At the r²SCAN+rVV10 level, a polar o-phase (Pca21) Hf0.5Zr0.5O2 (100) film with 6 layers of metal ions and vacuum on both sides (polar axis c, Hf and Zr in alternate planes, with 3 H2O taken up on each face per 26 Å² cell) (remark: not checked against measurements) shows a bond length averaged over cation layer 1 counting inward from the face toward which the polarization points of 2.128 Å, a bond length averaged over cation layer 2 counting inward from the face toward which the polarization points of 2.138 Å, a bond length averaged over cation layer 3 counting inward from the face toward which the polarization points of 2.139 Å, a bond length averaged over cation layer 4 counting inward from the face toward which the polarization points of 2.139 Å, a bond length averaged over cation layer 5 counting inward from the face toward which the polarization points of 2.140 Å and a bond length averaged over cation layer 6 counting inward from the face toward which the polarization points of 2.139 Å.